Calculated properties

## gaseous BH(NEt2), name: (diethylamido)hydridoboron
G0W0@ωB97X-D3(BJ)//ωB97X-D3(BJ) results
remark: not checked against measurements
binding energy of occupied level 13, counted from the highest, with levels of like energy grouped: 20.0 eV
binding energy of occupied level 14, counted from the highest, with levels of like energy grouped: 21.2 eV
binding energy of occupied level 15, counted from the highest, with levels of like energy grouped: 23.5 eV
binding energy of occupied level 16, counted from the highest, with levels of like energy grouped: 24.7 eV
binding energy of occupied level 17, counted from the highest, with levels of like energy grouped: 28.3 eV

## gaseous GeH3(NHtBu), name: (tert-butylamino)germane
G0W0@ωB97X-D3(BJ)//ωB97X-D3(BJ) results
binding energy of occupied level 13, counted from the highest, with levels of like energy grouped: 17.9 eV
binding energy of occupied level 14, counted from the highest, with levels of like energy grouped: 18.9 eV

## gaseous Mo(cod)(CO), name: carbonyl(1,5-cyclooctadiene)molybdenum
G0W0@ωB97X-D3(BJ)//ωB97X-D3(BJ) results
remark: not checked against measurements
binding energy of occupied level 13, counted from the highest, with levels of like energy grouped: 14.6 eV
binding energy of occupied level 14, counted from the highest, with levels of like energy grouped: 15.2 eV
binding energy of occupied level 15, counted from the highest, with levels of like energy grouped: 15.5 eV
binding energy of occupied level 16, counted from the highest, with levels of like energy grouped: 16.3 eV
binding energy of occupied level 17, counted from the highest, with levels of like energy grouped: 17.1 eV
binding energy of occupied level 18, counted from the highest, with levels of like energy grouped: 17.4 eV

## gaseous IF4, name: iodine tetrafluoride
G0W0@ωB97X-D3(BJ)//ωB97X-D3(BJ) results
remark: not checked against measurements
binding energy of occupied level 13, counted from the highest, with levels of like energy grouped: 25.5 eV
binding energy of occupied level 14, counted from the highest, with levels of like energy grouped: 36.7 eV
binding energy of occupied level 15, counted from the highest, with levels of like energy grouped: 37.3 eV
binding energy of occupied level 16, counted from the highest, with levels of like energy grouped: 37.9 eV

## gaseous NiO2, name: nickel dioxide
G0W0@ωB97X-D3(BJ)//ωB97X-D3(BJ) results
remark: not checked against measurements; a ground state's spin is unsure
binding energy of occupied level 13, counted from the highest, with levels of like energy grouped: 15.5 eV
binding energy of occupied level 14, counted from the highest, with levels of like energy grouped: 15.9 eV
binding energy of occupied level 15, counted from the highest, with levels of like energy grouped: 16.2 eV
binding energy of occupied level 16, counted from the highest, with levels of like energy grouped: 27.8 eV
binding energy of occupied level 17, counted from the highest, with levels of like energy grouped: 30.3 eV

## gaseous HfCl3(NCO), name: trichloro(isocyanato)hafnium
G0W0@ωB97X-D3(BJ)//ωB97X-D3(BJ) results
remark: not checked against measurements
binding energy of occupied level 13, counted from the highest, with levels of like energy grouped: 34.6 eV

## gaseous TiClBr2, name: dibromochlorotitanium
G0W0@ωB97X-D3(BJ)//ωB97X-D3(BJ) results
remark: not checked against measurements
binding energy of occupied level 13, counted from the highest, with levels of like energy grouped: 24.1 eV
binding energy of occupied level 14, counted from the highest, with levels of like energy grouped: 24.8 eV

## gaseous RuMeF2, name: difluoro(methyl)ruthenium
G0W0@ωB97X-D3(BJ)//ωB97X-D3(BJ) results
remark: not checked against measurements
binding energy of occupied level 13, counted from the highest, with levels of like energy grouped: 15.6 eV
binding energy of occupied level 14, counted from the highest, with levels of like energy grouped: 16.0 eV
binding energy of occupied level 15, counted from the highest, with levels of like energy grouped: 16.1 eV
binding energy of occupied level 16, counted from the highest, with levels of like energy grouped: 16.6 eV
binding energy of occupied level 17, counted from the highest, with levels of like energy grouped: 22.7 eV
binding energy of occupied level 18, counted from the highest, with levels of like energy grouped: 34.9 eV

## gaseous RhOI, name: iodooxorhodium
G0W0@ωB97X-D3(BJ)//ωB97X-D3(BJ) results
remark: not checked against measurements
binding energy of occupied level 13, counted from the highest, with levels of like energy grouped: 15.2 eV
binding energy of occupied level 14, counted from the highest, with levels of like energy grouped: 15.6 eV
binding energy of occupied level 15, counted from the highest, with levels of like energy grouped: 20.9 eV
binding energy of occupied level 16, counted from the highest, with levels of like energy grouped: 28.4 eV
binding energy of occupied level 17, counted from the highest, with levels of like energy grouped: 30.1 eV

## gaseous SnCl2(NEt2), name: dichloro(diethylamido)tin
G0W0@ωB97X-D3(BJ)//ωB97X-D3(BJ) results
remark: not checked against measurements
binding energy of occupied level 13, counted from the highest, with levels of like energy grouped: 14.3 eV
binding energy of occupied level 14, counted from the highest, with levels of like energy grouped: 14.5 eV
binding energy of occupied level 15, counted from the highest, with levels of like energy grouped: 14.8 eV
binding energy of occupied level 16, counted from the highest, with levels of like energy grouped: 15.1 eV
binding energy of occupied level 17, counted from the highest, with levels of like energy grouped: 15.2 eV
binding energy of occupied level 18, counted from the highest, with levels of like energy grouped: 16.7 eV

## gaseous SiBr(OMe)2, name: bromodimethoxosilicon
G0W0@ωB97X-D3(BJ)//ωB97X-D3(BJ) results
remark: not checked against measurements
binding energy of occupied level 13, counted from the highest, with levels of like energy grouped: 16.2 eV
binding energy of occupied level 14, counted from the highest, with levels of like energy grouped: 16.8 eV
binding energy of occupied level 15, counted from the highest, with levels of like energy grouped: 18.1 eV
binding energy of occupied level 16, counted from the highest, with levels of like energy grouped: 22.7 eV
binding energy of occupied level 17, counted from the highest, with levels of like energy grouped: 23.3 eV
binding energy of occupied level 18, counted from the highest, with levels of like energy grouped: 24.0 eV

## gaseous LaEtCl2, name: dichloro(ethyl)lanthanum
G0W0@ωB97X-D3(BJ)//ωB97X-D3(BJ) results
remark: not checked against measurements
binding energy of occupied level 13, counted from the highest, with levels of like energy grouped: 26.5 eV
binding energy of occupied level 14, counted from the highest, with levels of like energy grouped: 26.8 eV

## gaseous BBr3(NHMe2), name: tribromo(dimethylamine)boron
G0W0@ωB97X-D3(BJ)//ωB97X-D3(BJ) results
binding energy of occupied level 13, counted from the highest, with levels of like energy grouped: 19.2 eV

## gaseous ScCl2(NEtMe), name: dichloro(ethylmethylamido)scandium
G0W0@ωB97X-D3(BJ)//ωB97X-D3(BJ) results
remark: not checked against measurements
binding energy of occupied level 13, counted from the highest, with levels of like energy grouped: 16.1 eV
binding energy of occupied level 14, counted from the highest, with levels of like energy grouped: 16.5 eV
binding energy of occupied level 15, counted from the highest, with levels of like energy grouped: 19.6 eV
binding energy of occupied level 16, counted from the highest, with levels of like energy grouped: 22.1 eV
binding energy of occupied level 17, counted from the highest, with levels of like energy grouped: 23.8 eV
binding energy of occupied level 18, counted from the highest, with levels of like energy grouped: 24.2 eV

## gaseous Se(NMe2)(OH), name: (dimethylamido)(hydroxo)selenium
G0W0@ωB97X-D3(BJ)//ωB97X-D3(BJ) results
remark: not checked against measurements
binding energy of occupied level 13, counted from the highest, with levels of like energy grouped: 22.7 eV
binding energy of occupied level 14, counted from the highest, with levels of like energy grouped: 23.3 eV
binding energy of occupied level 15, counted from the highest, with levels of like energy grouped: 28.4 eV
binding energy of occupied level 16, counted from the highest, with levels of like energy grouped: 31.0 eV

## gaseous Ti(NMe2)(OH)3, name: (dimethylamido)trihydroxotitanium
G0W0@ωB97X-D3(BJ)//ωB97X-D3(BJ) results
remark: not checked against measurements
binding energy of occupied level 13, counted from the highest, with levels of like energy grouped: 16.2 eV
binding energy of occupied level 14, counted from the highest, with levels of like energy grouped: 16.5 eV
binding energy of occupied level 15, counted from the highest, with levels of like energy grouped: 20.0 eV
binding energy of occupied level 16, counted from the highest, with levels of like energy grouped: 22.9 eV
binding energy of occupied level 17, counted from the highest, with levels of like energy grouped: 27.3 eV
binding energy of occupied level 18, counted from the highest, with levels of like energy grouped: 29.9 eV

## gaseous Ge(NHMe)4, name: tetrakis(methylamino)germane
G0W0@ωB97X-D3(BJ)//ωB97X-D3(BJ) results
binding energy of occupied level 13, counted from the highest, with levels of like energy grouped: 17.9 eV

## gaseous BH3(py), name: trihydrido(pyridine)boron
G0W0@ωB97X-D3(BJ)//ωB97X-D3(BJ) results
binding energy of occupied level 13, counted from the highest, with levels of like energy grouped: 19.2 eV

## gaseous WCl5(OH), name: pentachloro(hydroxo)tungsten
G0W0@ωB97X-D3(BJ)//ωB97X-D3(BJ) results
remark: not checked against measurements
binding energy of occupied level 13, counted from the highest, with levels of like energy grouped: 19.2 eV
binding energy of occupied level 14, counted from the highest, with levels of like energy grouped: 25.0 eV
binding energy of occupied level 15, counted from the highest, with levels of like energy grouped: 25.8 eV
binding energy of occupied level 16, counted from the highest, with levels of like energy grouped: 32.1 eV

## gaseous Nb(NMe2)2, name: bis(dimethylamido)niobium
G0W0@ωB97X-D3(BJ)//ωB97X-D3(BJ) results
remark: not checked against measurements
binding energy of occupied level 13, counted from the highest, with levels of like energy grouped: 19.8 eV
binding energy of occupied level 14, counted from the highest, with levels of like energy grouped: 22.8 eV
binding energy of occupied level 15, counted from the highest, with levels of like energy grouped: 27.0 eV
binding energy of occupied level 16, counted from the highest, with levels of like energy grouped: 37.5 eV
binding energy of occupied level 17, counted from the highest, with levels of like energy grouped: 38.7 eV

## gaseous Cr(PF3)3, name: tris(trifluorophosphine)chromium
G0W0@ωB97X-D3(BJ)//ωB97X-D3(BJ) results
remark: not checked against measurements; a ground state's spin is unsure
binding energy of occupied level 13, counted from the highest, with levels of like energy grouped: 16.4 eV
binding energy of occupied level 14, counted from the highest, with levels of like energy grouped: 17.1 eV
binding energy of occupied level 15, counted from the highest, with levels of like energy grouped: 17.5 eV
binding energy of occupied level 16, counted from the highest, with levels of like energy grouped: 18.2 eV
binding energy of occupied level 17, counted from the highest, with levels of like energy grouped: 18.8 eV
binding energy of occupied level 18, counted from the highest, with levels of like energy grouped: 19.3 eV

## gaseous FeCl(CO), name: carbonylchloroiron
G0W0@ωB97X-D3(BJ)//ωB97X-D3(BJ) results
remark: not checked against measurements
binding energy of occupied level 13, counted from the highest, with levels of like energy grouped: 23.4 eV
binding energy of occupied level 14, counted from the highest, with levels of like energy grouped: 35.6 eV

## gaseous TaCl5(CO), name: carbonylpentachlorotantalum
G0W0@ωB97X-D3(BJ)//ωB97X-D3(BJ) results
remark: not checked against measurements
binding energy of occupied level 13, counted from the highest, with levels of like energy grouped: 25.5 eV
binding energy of occupied level 14, counted from the highest, with levels of like energy grouped: 37.3 eV

## gaseous IrBr, name: iridium monobromide
G0W0@ωB97X-D3(BJ)//ωB97X-D3(BJ) results
remark: not checked against measurements
binding energy of occupied level 13, counted from the highest, with levels of like energy grouped: 12.5 eV
binding energy of occupied level 14, counted from the highest, with levels of like energy grouped: 12.8 eV
binding energy of occupied level 15, counted from the highest, with levels of like energy grouped: 23.6 eV

## gaseous Ru(EtCp)Et(CO)2, name: dicarbonyl(ethyl)(ethylcyclopentadienyl)ruthenium
G0W0@ωB97X-D3(BJ)//ωB97X-D3(BJ) results
remark: not checked against measurements
binding energy of occupied level 13, counted from the highest, with levels of like energy grouped: 14.8 eV
binding energy of occupied level 14, counted from the highest, with levels of like energy grouped: 15.1 eV
binding energy of occupied level 15, counted from the highest, with levels of like energy grouped: 15.2 eV
binding energy of occupied level 16, counted from the highest, with levels of like energy grouped: 15.4 eV
binding energy of occupied level 17, counted from the highest, with levels of like energy grouped: 15.7 eV
binding energy of occupied level 18, counted from the highest, with levels of like energy grouped: 17.2 eV

## gaseous MoF5(NH2), name: amidopentafluoromolybdenum
G0W0@ωB97X-D3(BJ)//ωB97X-D3(BJ) results
remark: not checked against measurements
binding energy of occupied level 13, counted from the highest, with levels of like energy grouped: 28.1 eV
binding energy of occupied level 14, counted from the highest, with levels of like energy grouped: 36.1 eV
binding energy of occupied level 15, counted from the highest, with levels of like energy grouped: 37.0 eV

## gaseous PtMe3, name: trimethylplatinum
G0W0@ωB97X-D3(BJ)//ωB97X-D3(BJ) results
remark: not checked against measurements
binding energy of occupied level 13, counted from the highest, with levels of like energy grouped: 13.8 eV
binding energy of occupied level 14, counted from the highest, with levels of like energy grouped: 14.0 eV
binding energy of occupied level 15, counted from the highest, with levels of like energy grouped: 14.6 eV
binding energy of occupied level 16, counted from the highest, with levels of like energy grouped: 14.9 eV
binding energy of occupied level 17, counted from the highest, with levels of like energy grouped: 21.7 eV
binding energy of occupied level 18, counted from the highest, with levels of like energy grouped: 22.4 eV

## gaseous WF5(NiPr2), name: (diisopropylamido)pentafluorotungsten
G0W0@ωB97X-D3(BJ)//ωB97X-D3(BJ) results
remark: not checked against measurements
binding energy of occupied level 13, counted from the highest, with levels of like energy grouped: 14.8 eV
binding energy of occupied level 14, counted from the highest, with levels of like energy grouped: 15.0 eV
binding energy of occupied level 15, counted from the highest, with levels of like energy grouped: 15.4 eV
binding energy of occupied level 16, counted from the highest, with levels of like energy grouped: 15.6 eV
binding energy of occupied level 17, counted from the highest, with levels of like energy grouped: 15.7 eV
binding energy of occupied level 18, counted from the highest, with levels of like energy grouped: 16.0 eV

## gaseous WCl5(NCMe), name: (acetonitrile)pentachlorotungsten
G0W0@ωB97X-D3(BJ)//ωB97X-D3(BJ) results
remark: not checked against measurements
binding energy of occupied level 13, counted from the highest, with levels of like energy grouped: 14.4 eV
binding energy of occupied level 14, counted from the highest, with levels of like energy grouped: 14.6 eV
binding energy of occupied level 15, counted from the highest, with levels of like energy grouped: 17.2 eV
binding energy of occupied level 16, counted from the highest, with levels of like energy grouped: 17.5 eV
binding energy of occupied level 17, counted from the highest, with levels of like energy grouped: 19.0 eV
binding energy of occupied level 18, counted from the highest, with levels of like energy grouped: 24.0 eV

## gaseous As(vinyl)2, name: divinylarsenic
G0W0@ωB97X-D3(BJ)//ωB97X-D3(BJ) results
remark: not checked against measurements
binding energy of occupied level 13, counted from the highest, with levels of like energy grouped: 17.8 eV
binding energy of occupied level 14, counted from the highest, with levels of like energy grouped: 18.8 eV
binding energy of occupied level 15, counted from the highest, with levels of like energy grouped: 20.4 eV
binding energy of occupied level 16, counted from the highest, with levels of like energy grouped: 24.3 eV
binding energy of occupied level 17, counted from the highest, with levels of like energy grouped: 24.6 eV

## gaseous FeCp(OH), name: (cyclopentadienyl)(hydroxo)iron
G0W0@ωB97X-D3(BJ)//ωB97X-D3(BJ) results
remark: not checked against measurements
binding energy of occupied level 13, counted from the highest, with levels of like energy grouped: 13.3 eV
binding energy of occupied level 14, counted from the highest, with levels of like energy grouped: 13.7 eV
binding energy of occupied level 15, counted from the highest, with levels of like energy grouped: 14.0 eV
binding energy of occupied level 16, counted from the highest, with levels of like energy grouped: 14.0 eV
binding energy of occupied level 17, counted from the highest, with levels of like energy grouped: 14.1 eV
binding energy of occupied level 18, counted from the highest, with levels of like energy grouped: 15.5 eV

## gaseous Hf(NHtBu)(OMe)3, name: (tert-butylamido)trimethoxohafnium
G0W0@ωB97X-D3(BJ)//ωB97X-D3(BJ) results
remark: not checked against measurements
binding energy of occupied level 13, counted from the highest, with levels of like energy grouped: 15.1 eV
binding energy of occupied level 14, counted from the highest, with levels of like energy grouped: 15.1 eV
binding energy of occupied level 15, counted from the highest, with levels of like energy grouped: 15.4 eV
binding energy of occupied level 16, counted from the highest, with levels of like energy grouped: 15.4 eV
binding energy of occupied level 17, counted from the highest, with levels of like energy grouped: 15.9 eV
binding energy of occupied level 18, counted from the highest, with levels of like energy grouped: 18.0 eV